Computed values

When Nb4Si (niobium silicide) (space group #63) is calculated with r²SCAN, the ΔH_f is -0.27 eV per atom. We ran r2SCAN+U+rVV10 on CrLiSi2O6 pyroxene (space group #15) and found that its ΔH_f is -2.84 eV per atom.